{"formula": "(011) twin boundary of MnP-structure NiSi doped with O on an interstitial site", "case": "area per solute atom of 0.66 nm²", "xc": "r2SCAN", "remark": "not checked against measurements", "segregation energy from its most stable form, which pushes one Ni off its site into an interstice, in bulk NiSi (negative if bound) (most stable site) [eV]": -0.48}